Calculated properties

* CaIrO4 (P21/c, monoclinic): r²SCAN theoretical band gap 0.00 eV
* La3AgO6 (P2/m): r²SCAN lattice parameter a 3.980 Å, unit-cell parameter b 5.753 Å, unit-cell parameter c 6.975 Å
* Ge2As2Te5 (P-3m1, trigonal), In at the Te position (InTe) (next to 3 As), 1 in 20: r2SCAN+rVV10 substitution energy -0.09 eV
* Pd3AsSe (C2/m, monoclinic): HSE06 DOS near EF (about ±0.2 eV) 0.433 states/eV per atom